Formula  System  Functional  Remark  Result
hydroxylated hexagonal La2O3(0001) (10.0 OH/nm²)  O atom (in CHO2; bonded to C, and to La of the surface; accepting an H bond from O) of the adsorbed product of the step OH* + HCOOH → O2CH* + H2O, coverage 0.83 per nm²  r²SCAN ΔSCF on r²SCAN+rVV10 geometries  not checked against measurements; one of several forms of this termination; the surface is metastable, as it has a lower form; the product may have lower forms  initial-state contribution to the O 1s core-level shift relative to O bonded to C in gas-phase HCOOH -1.00 eV
α-cristobalite SiO2(101) slab with single (Q3) silanols at a coverage of 4.9 nm⁻²  O atom (in C8H23OSb2Si2; bonded to C and Sb; accepting an H bond from O) of the adsorbed product of the step O-Sb(OEt)2* + Sb(SiMe3)3 → O-Sb(OEt)(Sb(SiMe3)2)* + SiMe3(OEt) (earlier: Sb(OEt)3 binds at O-H and loses OEt as EtOH), coverage 0.61 per nm²  r²SCAN ΔSCF on r²SCAN+rVV10 geometries  not checked against measurements; the product may have lower forms  initial-state part of the O 1s shift (relative to O bonded to C and Sb in gaseous Sb(OEt)3) 1.12 eV